Simulation summary

## amorphous indium gallium zinc oxide with an atomic ratio of In:Ga:Zn = 2:2:1, O atom (bonded to 2 In, 1 Ga and 1 Zn; 2.66 Å from the defect) at interstitial H (charge -1; as H on metal; nearest metals In at 1.7 Å, Ga at 2.5 Å, Ga at 2.6 Å, Ga at 3.3 Å and Ga at 3.3 Å)
r2SCAN results
remark: such values missed their lab check; a learned potential made the glass; the structure isn't a minimum in HSE06; usually not the lowest form at this charge
oxygen-17 quadrupolar coupling C_Q: -2.34 MHz
electric-field-gradient (EFG) asymmetry η: 0.60

## amorphous-phase InGaZnO₄, In atom (bonded to 5 O; to 6 O without the defect; 2.47 Å from the defect) at an O vacancy (charge 0; the missing O was bonded to 3 In and 1 Zn; nearest metals Zn at 1.6 Å, In at 2.0 Å, In at 2.3 Å, In at 2.5 Å and Zn at 3.0 Å)
LAK on r²SCAN geometries results
remark: such values missed their lab check, which had only other elements; a learned potential made the glass
¹¹⁵In C_Q: 188 MHz

## gaseous Ru(NH2)Cp
ωB97X-D3(BJ) results
dipole moment μ: 0.41 D

## tetragonal (P42/nmc) ZrO2 with Sc on 3.12% of the cation sites and Ta on 3.12% of the cation sites, stress-free, one quasi-random Zr30ScTaO64 cell
r2SCAN results
remark: the same calculation in r2SCAN+rVV10 missed its lab check
total energy difference with respect to the polar Pca2_1 polymorph: 32.4 meV per formula unit